DD-PBE0 on HSE06 geometries gives an Y–vacancy defect pair (Y_Al–Vac_Al) in aluminum nitride (charge -1, spin 1, about Cs symmetry, nucleus: Al with 4 N at 1.87 to 1.89 Å, 1.88 Å from the atom with the most spin, mean of 2 alike) (remark: the isotropic part lacks core polarization) a ²⁷Al Fermi contact coupling A_iso of -11.5 MHz and a b(²⁷Al) = (A∥ − A_iso)/2 of 0.80 MHz.